First-principles data

Crystal & Symmetry & System & Functional & Remark & Result \\
\hline
α-cristobalite SiO2(101) with 4.9 single silanols per nm² & - & O atom (in C8H19HfN2O2; bonded to C and Hf; one of 2 alike) of the adsorbed product of the step O-Hf(NEtMe)3* + AcOH → O-Hf(NEtMe)2(OAc)* + HNEtMe (earlier: Hf(NEtMe)4 binds at O-H and loses NEtMe as HNEtMe), coverage 0.61 per nm² & PBEsol ΔSCF on r²SCAN+rVV10 geometries & not checked against measurements; the product may have lower forms & O 1s BE shift (reference: O attached to C in AcOH vapor) -0.60 eV \\
amorphous multicomponent oxide with In, Ga and Zn cations in a mole ratio of 1:4:1 & - & O atom (neighbours Ga at 1.84 Å (which has 4 O), Ga at 1.87 Å (4 O), Ga at 1.88 Å (4 O); 2.55 Å from the defect) at an O vacancy (charge 0; the missing O was bonded to 3 Ga; nearest metals Ga at 1.4 Å, Ga at 1.7 Å, Ga at 2.4 Å, Ga at 3.5 Å and In at 3.6 Å) & LAK ΔSCF on r²SCAN geometries & not checked against measurements; a learned potential made the glass & O 1s binding energy relative to the average for oxygen in the defect-free film 0.90 eV \\
amorphous indium-zinc oxide (5:1 In:Zn) & - & O atom (neighbours In at 2.08 Å (which has 5 O), Zn at 2.11 Å (4 O), In at 2.20 Å (5 O), In at 2.36 Å (6 O); 2.85 Å from the defect) at an O vacancy (charge 0; the missing O was bonded to 2 In and 1 Zn; nearest metals Zn at 1.7 Å, In at 2.1 Å, In at 2.5 Å, Zn at 2.7 Å and In at 3.0 Å) & r²SCAN ΔSCF & not checked against measurements; a learned potential made the glass; it may ionize in a larger cell & O 1s binding energy relative to the average for oxygen in the defect-free film 0.25 eV \\
Al2O3 on Si(001) & - & O atom (bonded to 1 P at 1.65 Å and 1 Si at 1.67 Å with an angle of 158°; bonded to the added P; 0.1 Å into the Si from the interface) at a Si dangling bond (backed by two Si and one O) with P in place of the Si (charge 0; 0.5 Å into the Si from the interface) in a stack & HSE06 ΔSCF & atoms' shifts narrowly missed their lab check; one small model of the interface; includes this model's interface dipole & ΔE$_{B}$(O 1s) referenced to the average line position inside the a-Al$_{2}$O$_{3}$ layer without the defect -0.32 eV \\
amorphous InGaZnO$_{4}$ capped with amorphous SiO$_{2}$ & - & O atom (bonded to 1 Ga at 1.89 Å, 1 W at 1.90 Å and 1 In at 2.22 Å; bonded to the added W; 6.3 Å into the amorphous InGaZnO4 from the other interface) at W on Ga's site with added H (charge +3; spin moment 1 μB; 6.8 Å into the amorphous InGaZnO4 from the interface) in a stack & r²SCAN ΔSCF on HSE06 geometries & atoms' shifts narrowly missed their lab check; one small model of the interface; the mean of any spin-split line; includes a wider rearrangement of the stack; an unsure alignment & ΔE$_{B}$(O 1s) referenced to the average line position inside the a-InGaZnO$_{4}$ layer without the defect 1.42 eV \\
amorphous-phase Ga$_{2}$O$_{3}$ & - & O atom (of a hydroxyl; neighbours Ga at 1.88 Å (which has 4 O), Ga at 1.96 Å (6 O); H at 0.978 Å; 0.98 Å from the defect) at interstitial H (charge +1; as a hydroxyl; nearest metals Ga at 2.4 Å, Ga at 2.5 Å, Ga at 2.5 Å, Ga at 2.6 Å and Ga at 3.0 Å) & HSE06 ΔSCF on r²SCAN geometries & a learned potential made the glass; without the cell's charged background, about 0.2 eV higher per unit of positive charge & O 1s binding energy relative to the average for oxygen in the defect-free film 1.29 eV \\
bare (0001)-oriented ruthenium surface & - & O atom (bonded to C and Si, and to Ru of the surface; one of 2 alike) of intact adsorbed Si(nPr)(OMe)3, 0.63 nm⁻² coverage & r²SCAN ΔSCF on r²SCAN+rVV10 geometries & not checked against measurements & core-level O 1s binding-energy shift (relative to O bonded to C and Si in gaseous Si(nPr)(OMe)3, after adding the adsorbate-free surface's work function) 0.20 eV; initial-state part of the O 1s shift (relative to O bonded to C and Si in gaseous Si(nPr)(OMe)3, after adding the adsorbate-free surface's work function) 2.74 eV; final-state (screening) part of the O 1s shift (relative to O bonded to C and Si in gaseous Si(nPr)(OMe)3, after adding the adsorbate-free surface's work function) -2.54 eV \\
monoclinic hafnium oxide & P2$_{1}$/c, no. 14 & pair made of a Sr-for-Hf substitution and the O vacancy, charge 0, on the O site with 3 Hf at 2.04 to 2.14 Å, atom: O with 2 Hf at 1.95 to 2.05 Å and 1 Sr at 2.27 Å, 2.3 Å from the defect & PBEsol ΔSCF on r²SCAN geometries & such values missed their lab check & O 1s core-level shift relative to the same site in the perfect crystal -0.68 eV; O 1s BE shift referenced to the mean over O sites in the pristine host -0.91 eV \\
SiO$_{2}$-capped Si$_{0.75}$Ge$_{0.25}$(001) pseudomorphically strained to silicon & - & O atom (bonded to 2 Si at 1.62 to 1.71 Å with an angle of 167°; 3.8 Å from the defect's centre; 0.1 Å into the amorphous SiO2 from the interface) at a Si vacancy (charge -1; spin moment 1 μB; 3.4 Å into the Si0.75Ge0.25 from the interface) in a stack & HSE06 ΔSCF & atoms' shifts narrowly missed their lab check; one small model of the interface; the alloy is an ordered stand-in; the mean of any spin-split line; atoms move off their sites; a bond of the stack has broken; the defect has rebonded away from its first site & ΔE$_{B}$(O 1s) referenced to the average line position inside the a-SiO$_{2}$ layer without the defect -1.84 eV \\
amorphous indium-zinc oxide (2:1 In:Zn) & - & O atom (of a hydroxyl; neighbours In at 2.08 Å (which has 5 O), In at 2.10 Å (5 O); H at 0.997 Å; 1.0 Å from the defect) at interstitial H (charge +1; as a hydroxyl; nearest metals Zn at 2.5 Å, In at 2.6 Å, In at 2.7 Å, In at 3.1 Å and Zn at 3.1 Å) & r²SCAN ΔSCF & a learned potential made the glass; includes a lasting rearrangement of the glass; without the cell's charged background, about 0.2 eV higher per unit of positive charge & O 1s binding energy relative to the average for oxygen in the defect-free film 1.04 eV \\
InGaZnO$_{4}$ (amorphous, quench rate = 3 K/ps) & - & O atom (neighbours Ga at 1.78 Å (which has 4 O), Zn at 1.98 Å (4 O), In at 2.08 Å (6 O); 3.25 Å from the defect) at an O vacancy with one H 3.4 Å away (charge -1; as H on metal; the missing O was bonded to 2 Ga and 2 Zn; the metals nearest to the vacant site are Zn at 1.3 Å, Zn at 1.6 Å, Ga at 2.3 Å, In at 2.8 Å and Ga at 3.2 Å) & r²SCAN ΔSCF & not checked against measurements; a learned potential made the glass; it may ionize in a larger cell; metals trap two of the electrons, and in HSE06 such forms are almost never as stable as charge +1; without the cell's charged background, about 0.2 eV higher per unit of positive charge & O 1s binding energy relative to the average for oxygen in the defect-free film -0.52 eV \\
zinc-blende InP & F-43m & N on P's site next to O on P's site, charge -1, atom: O with 3 In at 2.16 to 2.19 Å, part of the defect & r²SCAN ΔSCF & such values missed their lab check; one k-point can split like atoms by about 0.3 eV & O 1s core-level binding energy shift relative to substitutional O on the P site in charge state +1 -1.34 eV; initial-state O 1s binding-energy shift with respect to the O_P defect with charge +1 -1.50 eV; core-hole screening contribution to the O 1s binding-energy shift with respect to substitutional O_P with charge +1 0.16 eV \\
amorphous gallium-zinc oxide (1:1 Ga:Zn) & - & O atom (of a hydroxyl; neighbours Ga at 1.88 Å (which has 4 O), Ga at 1.90 Å (4 O); H at 1.003 Å; 1.0 Å from the defect) at interstitial H (charge +1; as a hydroxyl; nearest metals Ga at 2.4 Å, Ga at 2.5 Å, Zn at 2.8 Å, Zn at 2.8 Å and Ga at 3.0 Å) & LAK ΔSCF on r²SCAN geometries & a learned potential made the glass; without the cell's charged background, about 0.2 eV higher per unit of positive charge & O 1s binding energy relative to the average for oxygen in the defect-free film 2.32 eV \\
amorphous Al$_{2}$O$_{3}$ film on bixbyite-phase In$_{2}$O$_{3}$(001) & - & O atom (bonded to 4 Al at 1.85 to 2.11 Å; 4.6 Å from the defect's centre; 5.1 Å into the amorphous Al2O3 from the interface) at an O vacancy (charge 0; 1.9 Å into the amorphous Al2O3 from the interface) in a stack & r²SCAN ΔSCF on HSE06 geometries & atoms' shifts narrowly missed their lab check; one small model of the interface & O 1s CLS vs. the same atom with the defect absent 0.90 eV \\
amorphous gallium-zinc oxide (2:1 Ga:Zn) & - & O atom (neighbours Ga at 1.86 Å (which has 4 O), Ga at 1.88 Å (4 O), Zn at 1.95 Å (4 O); 2.94 Å from the defect) at an O vacancy (charge +2; the missing O was bonded to 2 Ga and 1 Zn; nearest metals Ga at 2.3 Å, Ga at 2.5 Å, Ga at 2.6 Å, Zn at 3.1 Å and Ga at 3.4 Å) & HSE06 ΔSCF on r²SCAN geometries & not checked against measurements; a learned potential made the glass; without the cell's charged background, about 0.2 eV higher per unit of positive charge & O 1s binding energy relative to the average for oxygen in the defect-free film -0.50 eV \\
SiO$_{2}$ (amorphous) on Ga$_{2}$O$_{3}$(001) (β phase) & - & O atom (bonded to 1 Si at 1.62 Å and 1 Ga at 1.82 Å with an angle of 130°; 0.5 Å into the amorphous SiO2 from the interface) in a stack & r²SCAN ΔSCF on HSE06 geometries & atoms' shifts narrowly missed their lab check; one small model of the interface; includes this model's interface dipole & O 1s core-electron binding energy (CEBE) minus its mean inside the β-Ga$_{2}$O$_{3}$ -0.36 eV \\
SiO$_{2}$ on (1$\bar{1}$00) 4H-SiC & - & O atom (bonded to 3 Si at 1.72 to 1.84 Å; 4.8 Å from the defect's centre; 5.9 Å into the amorphous SiO2 from the other interface) at an O vacancy (charge +2; 4.6 Å into the amorphous SiO2 from the interface) in a stack & PBEsol ΔSCF on HSE06 geometries & atoms' shifts narrowly missed their lab check; one small model of the interface; atoms move off their sites; not converged with the cell's size & O 1s CLS vs. the same atom with the defect absent 2.79 eV; initial-state term of ΔE$_{B}$(O 1s) relative to the same atom in the defect-free model 3.20 eV \\
amorphous Al$_{2}$O$_{3}$ capped with amorphous HfO$_{2}$ & - & O atom (bonded to 3 Hf at 2.05 to 2.14 Å; 5.1 Å from the defect's centre; 5.8 Å into the amorphous HfO2 from the other interface) at an O vacancy (charge 0; 5.1 Å into the amorphous HfO2 from the interface) in a stack & PBEsol ΔSCF on HSE06 geometries & atoms' shifts narrowly missed their lab check; one small model of the interface & ΔE$_{B}$(O 1s) referenced to the average line position inside the a-HfO$_{2}$ layer without the defect -0.38 eV; O 1s ΔBE (initial-state part, ref. mean BE inside a-HfO$_{2}$ without the defect) -0.36 eV; O 1s CLS, screening part (ref. mean line inside defect-free a-HfO$_{2}$) -0.02 eV \\
amorphous In-Ga-Zn oxide (In:Ga:Zn = 4:1:1) & - & O atom (of a hydroxyl; neighbours Zn at 2.06 Å (which has 4 O), Zn at 2.15 Å (4 O), In at 2.25 Å (6 O); H at 0.973 Å; 0.97 Å from the defect) at interstitial H (charge +1; as a hydroxyl; nearest metals Zn at 2.4 Å, Zn at 2.5 Å, In at 2.6 Å, Ga at 2.6 Å and Ga at 2.8 Å) & LAK ΔSCF on r²SCAN geometries & a learned potential made the glass; without the cell's charged background, about 0.2 eV higher per unit of positive charge & O 1s binding energy relative to the average for oxygen in the defect-free film 2.12 eV \\
HfO$_{2}$/SiO$_{2}$ bilayer on (001)-oriented Si$_{0.75}$Ge$_{0.25}$ epitaxially strained to the Si lattice & - & O atom (bonded to 1 H at 0.98 Å, 1 Si at 1.70 Å and 1 Hf at 2.19 Å; bonded to the added H; 2.3 Å into the amorphous SiO2 from the SiO2/HfO2 interface nearest the channel's lower face) at interstitial H (charge +1; 2.8 Å into the amorphous SiO2 from the SiO2/HfO2 interface nearest the channel's lower face) in a stack & PBEsol ΔSCF on HSE06 geometries & atoms' shifts narrowly missed their lab check; one small model of the interface; the alloy is an ordered stand-in & O 1s core-level shift relative to the mean binding energy inside the defect-free amorphous SiO$_{2}$ on the channel's upper face 1.43 eV; O 1s initial-state shift relative to the mean line in the amorphous SiO$_{2}$ atop the channel, without the defect 1.45 eV; screening part of the O 1s core-level binding-energy shift vs. the average line in defect-free a-SiO$_{2}$ on the channel's upper face -0.02 eV \\
amorphous multicomponent oxide with In, Ga and Zn cations in a mole ratio of 1:3:6 & - & O atom (neighbours Ga at 1.85 Å (which has 4 O), Zn at 1.97 Å (3 O), Zn at 2.04 Å (5 O), Zn at 2.21 Å (4 O); 2.92 Å from the defect) at an O vacancy (charge 0; the missing O was bonded to 1 Ga and 3 Zn; nearest metals Ga at 1.6 Å, Zn at 1.6 Å, Zn at 2.1 Å, Zn at 2.4 Å and Ga at 3.4 Å) & r²SCAN ΔSCF & not checked against measurements; a learned potential made the glass & O 1s binding energy relative to the average for oxygen in the defect-free film 0.04 eV \\
amorphous Al$_{2}$O$_{3}$ with 7.2 F atoms/nm² & - & O atom (bonded to C) of intact adsorbed CO2, 0.90 nm⁻² coverage & HSE06 ΔSCF on r²SCAN+rVV10 geometries & not checked against measurements; one small patch, and a learned potential made the glass; the surface is metastable, as it has a lower form; less sure, as electrons probably drifted into a level that the hole pulls down & O 1s BE shift (reference: O attached to C in CO$_{2}$ vapor) 1.01 eV \\
amorphous InGa$_{3}$Zn$_{2}$O$_{8}$ capped with amorphous HfO$_{2}$ & - & O atom (bonded to 1 Ga at 1.98 Å and 3 Hf at 2.19 to 2.35 Å; 2.2 Å from the defect's centre; 1.4 Å into the amorphous HfO2 from the interface) at an O vacancy (charge +2; 2.0 Å into the amorphous HfO2 from the interface) in a stack & HSE06 ΔSCF & atoms' shifts narrowly missed their lab check; one small model of the interface & O 1s CLS vs. the same atom with the defect absent 0.35 eV \\
amorphous InGaZnO$_{4}$ capped with amorphous Al$_{2}$O$_{3}$ & - & O atom (bonded to 1 Al at 1.77 Å and 2 In at 2.02 to 2.15 Å; 3.1 Å from the defect's centre; 2.0 Å into the amorphous InGaZnO4 from the interface) at an O vacancy with added S (charge 0; 1.6 Å into the amorphous InGaZnO4 from the interface) in a stack & PBEsol ΔSCF on HSE06 geometries & atoms' shifts narrowly missed their lab check; one small model of the interface & O 1s CLS vs. the same atom with the defect absent 0.28 eV; initial-state term of ΔE$_{B}$(O 1s) relative to the same atom in the defect-free model 0.24 eV; screening part of the defect-induced O 1s core-level shift (same atom, with vs. without the defect) 0.04 eV \\
o-phase Hf$_{0.5}$Zr$_{0.5}$O$_{2}$ with W(001) top and bottom electrodes and 6.0 added O per nm² & - & O atom (bonded to 2 Zr at 2.11 to 2.18 Å and 1 W at 2.11 Å; 1.8 Å from the defect's centre; 2.0 Å into the orthorhombic Hf0.5Zr0.5O2 from the electrode's outer plane that the polarization points towards) at an O vacancy (2.1 Å into the orthorhombic Hf0.5Zr0.5O2 from the electrode's outer plane that the polarization points towards) in a stack & LAK ΔSCF on r²SCAN geometries & atoms' shifts narrowly missed their lab check; one small model of the interface; the stack has a lower, rebuilt form; the shift's zero is unsure by a few tenths of an eV & ΔE$_{B}$(O 1s) relative to the mean defect-free o-Hf$_{0.5}$Zr$_{0.5}$O$_{2}$ line at 3–5.5 Å from the metal -0.31 eV \\
AlN(0001) with 3/4 ML of F (1 ML = one per top-layer Al atom) & - & O atom (bonded to H and C, and to Al of the surface; donating an H bond to F) of intact adsorbed EtOH, 1.00 nm⁻² coverage & HSE06 ΔSCF on r²SCAN+rVV10 geometries & not checked against measurements; the slab has an unscreened polarization field; a bond of the surface opens & O 1s core-level shift relative to O bonded to H and C in gaseous EtOH 1.09 eV \\
monoclinic HfO2(001) on amorphous SiO2 & - & O atom (bonded to 2 Hf at 1.89 to 2.01 Å with an angle of 116°; 2.7 Å from the defect's centre; 0.3 Å into the monoclinic HfO2 from the interface) at interstitial H (charge -1; 0.4 Å into the monoclinic HfO2 from the interface) in a stack & PBEsol ΔSCF on HSE06 geometries & atoms' shifts narrowly missed their lab check; one small model of the interface & O 1s CLS vs. the same atom with the defect absent -0.45 eV; initial-state term of ΔE$_{B}$(O 1s) relative to the same atom in the defect-free model -0.44 eV; screening part of the defect-induced O 1s core-level shift (same atom, with vs. without the defect) -0.01 eV \\
Ru(0001)/amorphous SiO$_{2}$/Ru(0001) with an excess of 1.1 O atoms nm⁻² & - & O atom (bonded to 1 Nb at 1.80 Å and 1 Ru at 2.05 Å with an angle of 98°; bonded to the added Nb; 2.1 Å into the amorphous SiO2 from the electrode's outer plane) at Nb on Si's site (2.5 Å into the amorphous SiO2 from the electrode's outer plane) in a stack & r²SCAN ΔSCF & atoms' shifts narrowly missed their lab check; one small model of the interface; the shift's zero is unsure by a few tenths of an eV & ΔBE(O 1s) vs. the defect-free a-SiO$_{2}$ average at 3–5.5 Å from the metal -2.25 eV \\
amorphous multicomponent oxide with In, Ga and Zn cations in a mole ratio of 2:1:3 & - & O atom (of a hydroxyl; neighbours In at 2.16 Å (which has 6 O), In at 2.20 Å (6 O), In at 2.36 Å (6 O); H at 0.975 Å; 0.98 Å from the defect) at interstitial H (charge +1; as a hydroxyl; nearest metals In at 2.5 Å, Zn at 2.6 Å, In at 2.6 Å, Zn at 2.7 Å and Zn at 2.8 Å) & LAK ΔSCF on r²SCAN geometries & a learned potential made the glass; without the cell's charged background, about 0.2 eV higher per unit of positive charge & O 1s binding energy relative to the average for oxygen in the defect-free film 1.78 eV \\
bare (110)-oriented tantalum surface & - & O atom (in CO; bonded to C, and to 3 Ta of the surface) of reacted CO2 (split into CO (on Ta) and O (on Ta)), 0.81 nm⁻² coverage & RPBE ΔSCF on r²SCAN+rVV10 geometries & not checked against measurements; other products may be lower & O 1s binding energy shift relative to O bonded to C in gas-phase CO$_{2}$ (work function of the adsorbate-free surface added) -4.25 eV \\
SiO$_{2}$/Si(111) & - & O atom (bonded to 2 Si at 1.61 to 1.62 Å with an angle of 124°; 3.4 Å from the defect's centre; 5.8 Å into the amorphous SiO2 from the interface) at an O vacancy (charge 0; 2.5 Å into the amorphous SiO2 from the interface) in a stack & HSE06 ΔSCF & atoms' shifts narrowly missed their lab check; one small model of the interface & ΔE$_{B}$(O 1s) referenced to the average line position inside the a-SiO$_{2}$ layer without the defect -0.20 eV \\
amorphous In-Ga oxide (In:Ga = 2:1) & - & O atom (of a hydroxyl; neighbours In at 2.21 Å (which has 6 O), In at 2.27 Å (5 O), In at 2.33 Å (5 O); H at 0.973 Å; 0.97 Å from the defect) at interstitial H (charge -1; as a hydroxyl; nearest metals In at 2.6 Å, In at 2.6 Å, In at 2.8 Å, In at 2.9 Å and In at 3.3 Å) & r²SCAN ΔSCF & a learned potential made the glass; metals trap two of the electrons, and in HSE06 such forms are almost never as stable as charge +1; without the cell's charged background, about 0.2 eV higher per unit of positive charge & O 1s binding energy relative to the average for oxygen in the defect-free film 1.48 eV \\